We ran transition-state theory on optB88-vdW//r2SCAN+rVV10 on MoO2Cl2 adsorbed on a full inhibitor layer of bis(dimethylamino)dimethylsilane (bound by SiMe2(NMe2)2 + H* → SiC4H12N* + C2H7N; 1.8 per nm²), less one molecule per cell, on amorphous Al2O3 with 7.2 OH per 100 Å² of surface (1.11 nm² supercell) (remark: not checked against measurements; one patch of a glass that a learned potential made; the slab has a lower form; with estimated vibrations) and found that its Arrhenius desorption activation energy of the intact molecule at 400 °C is 1.36 eV, its log10 of the rate constant for non-dissociative desorption in s⁻¹ at 250 °C is 4.6, its log10 of the rate constant for non-dissociative desorption in s⁻¹ at 400 °C is 7.6 and its log10 of the rate constant for non-dissociative desorption in s⁻¹ at 550 °C is 9.4.

When Mo(CO)6 adsorbed on a full inhibitor layer of bis(dimethylamino)dimethylsilane (bound by SiMe2(NMe2)2 + H* → SiC4H12N* + C2H7N; 2.1 per nm²) on amorphous SiO2 with 4.1 OH per 100 Å² of surface (1.45 nm² supercell) is calculated with transition-state theory on r2SCAN+rVV10 (remark: not checked against measurements; one patch of a glass that a learned potential made; the slab has a lower form; with estimated vibrations), the Arrhenius desorption activation energy of the intact molecule at 250 °C is 0.43 eV, the log10 of the prefactor of molecular desorption in s⁻¹ at 250 °C is 16.4, the log10 of the rate constant for non-dissociative desorption in s⁻¹ at 150 °C is 11.2, the log10 of the rate constant for non-dissociative desorption in s⁻¹ at 250 °C is 12.2 and the log10 of the rate constant for non-dissociative desorption in s⁻¹ at 350 °C is 12.9.